{"formula": "Al₂O₃ (aluminum(III) oxide)", "sg": "R3̄", "case": "(112̄0) surface, 9.6 Å slab", "experimental value": "Al2O3 (phase not stated): electron affinity = 1.92 eV", "xc": "PBE0@PBE", "conduction band minimum below the vacuum level [eV]": 2.8}
{"formula": "Si2CGe", "sg": "P-4m2", "case": "neutral Si-on-C antisite, 32-atom cell", "xc": "GFN1-xTB (tight binding)", "density of states N(E) averaged over approximately EF ± 0.4 eV [states/eV per atom]": 0.139}